* MgNb₂V₂O₈ (magnesium niobium vanadium oxide) in C2, #5: r²SCAN+U principal EFG component V_zz at the Mg site 0.95 ×10²¹ V/m², magnesium electric field gradient (EFG) asymmetry parameter 0.91, magnitude of the Mg quadrupole coupling constant 4.58 MHz, Mg NQR frequency ν_NQR (highest line) 1.23 MHz
* Y₆Te₂S in C2/m, #12: r²SCAN+rVV10 volume-normalized absorption cross section of a small nanosphere in water (400–700 nm) 23 μm²/μm³, volume-normalized absorption cross section of a small nanosphere in water (700–1350 nm) 7.3 μm²/μm³